First-principles data

| Crystal | Space group | System | Functional | Remark | Result |
|---|---|---|---|---|---|
| monoclinic InGaZnO4 | P2/m | antisite Zn on the Ga sublattice paired with Hf at the In position, with its cations ordered, in its lowest form at each charge | hybrid DFT (HSE06) | not checked against measurements | (1+/0) thermodynamic transition level above the valence band edge 0.44 eV; ∂(ε(+1/0) − E_VBM)/∂P -14 meV/GPa; pressure coefficient of E_C − ε(+1/0) 37 meV/GPa |
| amorphous SiO2 surface with an OH density of 4.1 nm⁻² | - | phenylphosphonic acid adsorbed, 1.45 nm² cell | HSE06-D3(BJ)//r²SCAN+rVV10 | not checked against measurements; one patch of a glass that a learned potential made; the slab has a lower form | energy of molecular adsorption, with negative values meaning bound -1.85 eV |